First-principles data

At the RPBE ΔSCF on r²SCAN+rVV10 geometries level, an N atom (bonded to C and W) of intact adsorbed W(NtBu)2(NMe2)2 on bare Cu(111) slab (surface concentration Γ = 0.67 nm⁻²) (remark: its lab check passed, but had no case like this; a charge-transfer final state, so the main line may lie higher) shows a N 1s core-level binding energy (CLBE, Fermi-level reference, aligned to one measured peak) of 397.32 eV. At the PBEsol ΔSCF on r²SCAN geometries level, an N atom (bonded to 6 Ti at 2.15 to 2.17 Å; 3.0 Å from the defect's centre; 3.5 Å into the electrode from the electrode's outer plane that the polarization points away from) at O on N's site (3.5 Å into the electrode from the electrode's outer plane that the polarization points towards) in a stack of TiN(111)–orthorhombic Hf$_{0.5}$Zr$_{0.5}$O$_{2}$–TiN(111) sandwich structure with its oxygen content raised by 5.6 atoms/nm² (remark: atoms' shifts narrowly missed their lab check; one small model of the interface; the oxide has a head-to-head domain wall) shows a N 1s XPS peak position in binding energy (E$_{F}$ = 0, calibrated to one measured peak) of 397.25 eV, a ΔE$_{B}$(N 1s) relative to the electrode-interior average without the defect of 0.01 eV, an initial-state contribution to the N 1s core-level shift relative to the mean line position inside the electrode without the defect of 0.01 eV and a screening contribution to the N 1s binding-energy shift, referenced to the average inside the electrode of the defect-free stack of 0.00 eV. At the r²SCAN ΔSCF on r²SCAN+rVV10 geometries level, an N atom (bonded to H, C and Si, and to Si of the surface; donating an H bond to N; N-C 1.51 Å, N-Si 2.17 Å, N-surface Si 1.74 Å) of intact adsorbed SiH2(NHtBu)2 on clean β-Si$_{3}$N$_{4}$(0001) slab (surface concentration Γ = 0.67 nm⁻²) (remark: its lab check passed, but had no case like this; the surface is metastable, as it has a lower form; partly dissociated, with a bond stretched by over 18%; at best metastable, as a reacted form is lower) shows a binding energy E$_{b}$ of the nitrogen 1s level with respect to the vacuum level of the surface without adsorbates (calibrated to one measured line) of 403.85 eV, a XPS chemical shift of N 1s from the substrate component of 1.21 eV, an initial-state contribution to the N 1s core-level shift relative to the substrate peak of 0.98 eV and a N 1s XPS shift due to final-state effects, measured from the substrate's own peak of 0.23 eV. According to PBEsol ΔSCF on r²SCAN+rVV10 geometries, a surface N atom (bonded to 3 Ga, and to Si of the adsorbate; 0.1 Å above the adsorbate-free surface's top heavy atom) beside reacted SiH3(NiPr2) (split into C6H16NSi (on Ga and N) and H (on Ga)) on clean GaN(10-10) slab (surface concentration Γ = 1.01 nm⁻²) (remark: its lab check passed, but had no case like this; other products may be lower) has a binding energy E$_{b}$ of the nitrogen 1s level with respect to the vacuum level of the surface without adsorbates (calibrated to one measured line) of 402.57 eV and a XPS chemical shift of N 1s from the substrate component of 0.49 eV.